DFT (r2SCAN) predicts that orthorhombic Ba4Au3Ge in No. 25 has a R at λ = 450 nm of 34 %, a R at λ = 550 nm of 40 %, a R at λ = 633 nm of 46 % and a R at λ = 650 nm of 46 %.

DFT (r2SCAN) gives monoclinic Mg3Pd7As4 in No. 12 a Pd 4d projected DOS at the Fermi level (states/eV per Pd atom) of 0.27, an As 4s projected DOS at the Fermi level (states/eV per As atom) of 0.052 and an As 4p projected DOS at the Fermi level (states/eV per As atom) of 0.53.

r2SCAN shifted to the HSE06 gap gives monoclinic HfB2O5 in No. 14 an E_onset (direct absorption, α = 1/μm) of 6.46 eV, a computed absorption onset relative to the band gap of 0.19 eV, an E_onset (direct absorption, α = 10/μm) of 6.76 eV, a direct optical absorption coefficient α at λ = 589 nm of 0.00 per μm and a theoretical maximum power conversion efficiency of a 0.5 μm thick solar cell from direct absorption of 0.0 %.

DFT (r2SCAN) predicts that tetragonal Ni2PtCu in No. 139 (remark: metallic, and in good metals electrons carry most of the heat) has a ratio of bulk modulus to shear modulus of 2.66, a P-wave velocity VP of 4.97 km/s, a shear wave velocity of 2.49 km/s, an average speed of sound of 2.79 km/s, a θ_Debye of 362 K and a lower limit of lattice thermal conductivity of 1.1 W m⁻¹ K⁻¹.

r2SCAN shifted to the HSE06 gap gives tetragonal Sr2MgMoO6 (strontium magnesium molybdenum oxide) in No. 87 a refractive index perpendicular to the c axis at 589 nm of 2.25 and an index of refraction for c-polarized light (589 nm) of 2.26.

r2SCAN+rVV10 predicts that monoclinic CsAgCaCl4 in No. 11 has a V/N of 29.1 Å³/atom.

DFT (r2SCAN) predicts that monoclinic La8CoRuPd2 in No. 10 has a mean atoms-in-molecules (AIM) basin volume for La of 32.1 Å^3, a mean atoms-in-molecules (AIM) basin volume for Co of 28.3 Å^3, a mean atoms-in-molecules (AIM) basin volume for Ru of 34.4 Å^3 and a mean atoms-in-molecules (AIM) basin volume for Pd of 36.4 Å^3.

r2SCAN+U predicts that NiMn3Cr2(PO4)6 in P1 has a VBM offset between the two spin channels of 0.75 eV and an energy separation between the spin-up and spin-down conduction band minima of 0.61 eV.

DFT (r2SCAN) predicts that rhombohedral MoPd2Au in No. 160 has a ħω_p (intraband, unscreened) of 6.06 eV, a lowest unscreened intraband plasma energy over electric-field directions of 4.66 eV, an energy of the lowest-lying plasmon of 10.00 eV, a Q_LSP (−ε′/ε″) at 633 nm of 0.20, a solar energy absorption of an opaque layer of 34 % and a visible transmittance T_vis at a film thickness of 10 nm of 20 %.

r2SCAN+rVV10 shifted to the HSE06 gap predicts that C13H16F3NO in P-1 has a n∞ of 1.62, an ion-clamped dielectric constant of 2.64, a refractive index n (λ = 589 nm) of 1.65, a double refraction at long wavelengths of 0.193, an optical birefringence at 589 nm of 0.220 and a V-number of 31.

DFT (r2SCAN) gives monoclinic monocalcium gallate a number of electrons in occupied 4s states per Ga atom of 0.5, an occupied Ga 4s band center relative to the valence band maximum of -4.95 eV, a number of electrons in occupied 4p states per Ga atom of 0.8, an occupied Ga 4p band center relative to the valence band maximum of -2.88 eV, a number of electrons in occupied 2p states per O atom of 5.1 and an occupied O 2p band center relative to the valence band maximum of -1.67 eV.

DFT (r2SCAN) gives cubic ScHf3N4 in No. 221 an interband ε2 at 0.5 eV of 9.2, an interband ε2 at 0.75 eV of 5.9, an interband ε2 at 1 eV of 1.7, an interband ε2 at 1.25 eV of 0.77, an interband ε2 at 1.5 eV of 0.49 and an interband ε2 at 2 eV of 0.32.

DFT (r2SCAN) gives monoclinic Ba2CaF8 in No. 12 a number of electrons in occupied 5p states per Ba atom of 5.9, a centroid of the occupied Ba 5p PDOS (EF = 0) of -8.67 eV, a number of electrons in occupied 2p states per F atom of 5.6 and a centroid of the occupied F 2p PDOS (EF = 0) of -1.77 eV.

r2SCAN+rVV10 predicts that hexagonal ordered TaTe0.5Se1.5 in No. 187 has a mean atoms-in-molecules (AIM) basin volume for Ta of 14.5 Å^3, a mean atoms-in-molecules (AIM) basin volume for Te of 30.8 Å^3 and a mean atoms-in-molecules (AIM) basin volume for Se of 27.3 Å^3.

r2SCAN+rVV10 gives triclinic C28H29NO5 in No. 1 an electron m* at 16° relative to the a axis of 6.8 m_0, an electron mass 26° off the [1−1−1] direction of 28 m_0 and an electron mass 2° off the [01−1] direction of 34 m_0.

DFT (r2SCAN) gives Ca2IrCuAl in Imm2 a C_abs/V of a small sphere in water (400–700 nm) of 22 μm²/μm³ and a C_abs/V of a small sphere in water (700–1350 nm) of 7.5 μm²/μm³.

DFT (r2SCAN) predicts that Ga2Ti7O6 in C2/m has a mean atoms-in-molecules (AIM) basin volume for Ga of 20.9 Å^3, a mean atoms-in-molecules (AIM) basin volume for Ti of 9.7 Å^3 and a mean atoms-in-molecules (AIM) basin volume for O of 11.3 Å^3.

DFT (r2SCAN) predicts that Y3RuPd2 in P4/mmm has a shear modulus of 40.5 GPa, a Young's modulus of elasticity of 107 GPa, a transverse contraction ratio of 0.33, a ρ of 7.75 g/cm³, a bulk modulus (K) of 102 GPa and an elastic anisotropy (universal index) of 0.26.

DFT (r2SCAN) predicts that orthorhombic AgScSnS4 in No. 74 has a stiffness matrix element C44 of 37.1 GPa, a stiffness matrix element C55 of 30.2 GPa and a stiffness matrix element C66 of 14.7 GPa.

r2SCAN+rVV10 predicts that the Mössbauer hyperfine parameters of 119Sn in trigonal SnGeSe3 in No. 162 has a chemical isomer shift of tin relative to SnO2 or CaSnO3 of 2.96 mm/s, a quadrupolar splitting for Sn of 0.00 mm/s, a zz component of the Sn electric-field-gradient tensor in its principal axis system of 0.038 ×10²¹ V/m² and a tin electric field gradient (EFG) asymmetry parameter of 0.00.

DFT (r2SCAN) predicts that tetragonal Sc2CoGaSe in No. 129 has a bulk modulus B0 of 88 GPa.

DFT (r2SCAN) gives monoclinic V3S4 (trivanadium tetrasulfide) in No. 12 a logarithmic derivative of the magnetic moment with respect to volume of 0.72 and a bulk modulus (K) of 83.0 GPa.

r2SCAN+rVV10 gives hexagonal ScI2 (scandium(II) iodide) in No. 186 a magnitude of the Sc spin magnetic moment with spin-orbit coupling of 0.50 μ_B and a total spin magnetic moment with spin-orbit coupling of 0.75 μB per formula unit.

r2SCAN+rVV10 gives monoclinic ordered TlIn0.5Ga0.5I2 in No. 10 a ΔE(VB1–VB2) of 0.51 eV.